First-principles data

Q: What does GFN1-xTB (tight binding) give for a P atom occupying an O lattice site (P_O) (site 1 of 3) in γ-Ti3O5 (1 in every 20 substituted)?
A: The density of states within about 0.4 eV of the Fermi energy is 1.343 states/eV per atom.

Task: estimate the PBEsol+SOC result for CeNi2Ge2 [I4/mmm].
Answer: density of states within about 0.4 eV of the Fermi energy 1.894 states/eV per atom, maximum local spin moment 0.129 Bohr magnetons and magnitude of the largest atomic orbital magnetic moment 0.130 Bohr magnetons

Task: estimate the SOGGA result for an Ir atom occupying a Co lattice site (Ir_Co) (site 3 of 3) in Co3PtAl4 [P4/mmm] (1 in every 12 substituted).
Answer: density of states within about 0.4 eV of the Fermi energy 0.460 states/eV per atom

Task: estimate the HSE06 result for WAl12 [Im-3].
Answer: density of states within about 0.4 eV of the Fermi energy 0.267 states/eV per atom

Q: What does r²SCAN give for Nb2CoNi3 [P63/mmc]?
A: The density of states within about 0.4 eV of the Fermi energy is 1.225 states/eV per atom, the DOS spin polarization near EF is 0.67 % and the maximum local spin moment is 1.577 Bohr magnetons.

Task: estimate the WC result for neutral antisite Fe on the Co sublattice (Fe_Co) in Fe5Co [P4/mmm] (simulation box of 24 atoms).
Answer: density of states within about 0.4 eV of the Fermi energy 0.882 states/eV per atom, DOS spin polarization near EF 21.27 %, net spin magnetic moment per cell 52.05 Bohr magnetons and maximum local spin moment 2.464 Bohr magnetons

Task: estimate the HSE06 result for F substituting for P in MoP [P3m1] (1 in 18).
Answer: density of states within about 0.4 eV of the Fermi energy 0.327 states/eV per atom

Task: estimate the N12 result for a Fe atom occupying an Ir lattice site (Fe_Ir) in IrGaAl4 [Fddd] (1 in every 4 substituted).
Answer: density of states within about 0.4 eV of the Fermi energy 0.389 states/eV per atom